First-principles data

Within HSE06 hybrid DFT, a thin (0001)-oriented layer of Mn2Bi3 (film thickness ~9 Å) is found to have a total magnetic moment per atom of 1.58 μB/atom.
Neutral V(Sn) (site 3 of 4) in ordered Si0.5Sn0.5 in P3m1 (Sn-rich limit, 32-atom supercell) was studied in r2SCAN meta-GGA, where its defect formation enthalpy ΔHf equals 2.31 eV.